DFT results

PET-OMat-S (machine-learned potential) run on Hf2 Mo1 N3 in Immm, No. 71 finished: minimum optical phonon frequency ω_min at the Γ point (imaginary modes negative) = -133.2 cm⁻¹
PBEsol run on Hf3 N4 Nb1 in Pmm2, No. 25 finished: minimum optical phonon frequency ω_min at the Γ point (imaginary modes negative) = 102.7 cm⁻¹, electron-phonon interaction constant lambda = 0.670, mean free path of electrons at 300 K = 2.630 nm
MACE-MPA-0 (machine-learned potential) run on Mg1 Pb1 Y1 Zn2 in I4̄m2, No. 119 finished: minimum optical phonon frequency ω_min at the Γ point (imaginary modes negative) = 59.26 cm⁻¹
PET-OMat-S (machine-learned potential) run on L12 TiNi₃ finished: minimum optical phonon frequency ω_min at the Γ point (imaginary modes negative) = 199.7 cm⁻¹